{"formula": "Mg2SnSiN4", "sg": "I-4", "case": "+1.5% biaxial strain in the (001) plane", "xc": "HSE06@PBE", "computed Eg [eV]": 3.3}
{"formula": "PbGe2Se3", "sg": "P-3m1", "xc": "r²SCAN", "heat of formation [eV/atom]": -0.3}